Simulation summary

compound & case & method & remark & second-order elastic constant C44 [GPa] & second-order elastic constant C55 [GPa] & second-order elastic constant C66 [GPa] \\
\hline
polar orthorhombic (Pca21) Hf0.5Zr0.5O2 with La on 6.25% of the cation sites and Cl on 3.12% of the anion sites & stress-free, one quasi-random Hf15Zr15La2O62Cl2 cell, single domain, axis 1 the long one and 3 along the polarization as counted from fluorite & DFT-LDA & not checked against measurements & 79 & 90 & 122 \\